Calculated properties

formula; symmetry; case; functional; near-Fermi-level density of states (DOS, window half-width ≈ 0.4 eV) [states/eV per atom]
Hf3N6Nb2Zr; P-6m2, #187; neutral point defect V_N (next to 3 Hf and 3 Nb), supercell of 48 atoms; HSE06; 0.272
Ca2Sr5; C2/m, #12; point defect La_Ca, 1 of 8 replaced; r²SCAN+D3(BJ)-ATM; 1.262
Ge6Ir4Y; I-42m, #121; neutral point defect H_i, supercell of 33 atoms; HSE06; 0.196
ordered TaW0.8Mo0.2; P4/mmm, #123; point defect Hf_Ta (site 3 of 3), 1 of 20 replaced; GGA-PBEsol; 0.776